DFT results

| Crystal | Space group | Case | Theory | Remark | Result |
|---|---|---|---|---|---|
| BaPt2P | I41/amd | +3% (110) biaxial strain | r²SCAN+SOC | - | N(E) within ~0.2 eV of E_F 0.319 states/eV per atom |
| Cu5CoAl4 | P4/mmm | - | DFT-PBEsol | - | N(E) within ~0.2 eV of E_F 0.489 states/eV per atom; spin polarisation near the Fermi level -32.03 %; largest local magnetic moment (spin contribution) 1.132 μB |
| La3Cu2Sn4 | C2/m | -1% (100) biaxial strain | DFT-r2SCAN | - | N(E) within ~0.2 eV of E_F 0.428 states/eV per atom; energy difference ΔE with respect to the unstrained lattice 2.661 meV per atom; ⟨σ_∥⟩ (tension positive) -1.617 GPa |
| LaAu4Al3 | P4/mmm | cell parameters taken from LaAu4Ga3 | TM | doubtful | N(E) within ~0.2 eV of E_F 0.536 states/eV per atom |
| Ni2CuIn | P4/mmm | - | PBEsol+SOC | - | N(E) within ~0.2 eV of E_F 0.343 states/eV per atom |
| TaPt4Ni4 | I4/mmm | - | DFT-PBEsol | - | N(E) within ~0.2 eV of E_F 1.137 states/eV per atom; spin polarisation near the Fermi level -28.31 %; largest local magnetic moment (spin contribution) 0.245 μB |
| Heusler MnFe2Si | - | -1.5% (001) biaxial strain | LDA+SOC | - | N(E) within ~0.2 eV of E_F 0.950 states/eV per atom; largest local magnetic moment (spin contribution) 2.312 μB; magnitude of the largest atomic orbital magnetic moment 0.011 μB |
| AgAuSn | F-43m | - | rSCAN | - | N(E) within ~0.2 eV of E_F 0.362 states/eV per atom; mean carrier speed at the Fermi energy 11.44 10⁵ m/s |
| LuMn2Sn2 | I4/mmm | -4.5% biaxial strain in (100), no Poisson relaxation | DFT-PBEsol | not the ground state | N(E) within ~0.2 eV of E_F 0.922 states/eV per atom; spin polarisation near the Fermi level 13.69 %; largest local magnetic moment (spin contribution) 3.025 μB; energy difference ΔE with respect to the unstrained lattice 47.90 meV per atom; ⟨σ_∥⟩ (tension positive) -9.007 GPa |
| Sr2CuPd3P4 | P-4m2 | -1.5% biaxial strain in the (001) plane | DFT (LDA) | doubtful | N(E) within ~0.2 eV of E_F 0.334 states/eV per atom |
| Cr3Re4 | I4/mmm | +0.75% [100]/[001] shear strain | DFT-PBEsol | - | N(E) within ~0.2 eV of E_F 1.098 states/eV per atom; energy difference ΔE with respect to the unstrained lattice 0.332 meV per atom; shearing stress 1.089 GPa |
| Nb3Au | P4/nmm | cell parameters taken from Nb3Cu | DFT-PBEsol | - | N(E) within ~0.2 eV of E_F 0.802 states/eV per atom |